Calculations on hexagonal 2H-MoSe₂ (P63/mmc) with Se sites 2.08% occupied by Si (6.7×10²⁰ dopants/cm³) (layered bulk, neutral dopants in a periodic supercell, undoped r2SCAN+rVV10 lattice parameters, without SOC) with HSE06 on r2SCAN+rVV10 geometries (remark: not checked against measurements) yield an energy of the conduction-band valley at fractional position 0.25 along the K→H line relative to the conduction-band minimum, undoped host of 0.170 eV, a change upon doping in the energy offset from the CBM of the conduction valley at fractional position 0.25 on the path from K to H of -0.019 eV, an energy separation of the K valence valley below the VBM in the pristine host of 0.272 eV and a change on doping in the depth of the valence valley at K below the valence band edge of -0.094 eV.